Simulation summary

According to r2SCAN, a neutral Pb-on-Cl antisite in RbPbSbCl6 [P312] (27-atom cell, from the pure elements) has a formation enthalpy of 2.1 eV. At the TM level, a neutral Sn interstitial in ordered Sn0.4Si0.2Ge0.4 [P1] (30-atom cell, from the pure elements) (remark: doubtful: it includes the strain energy of another functional's geometry) shows a formation enthalpy of 1.9 eV.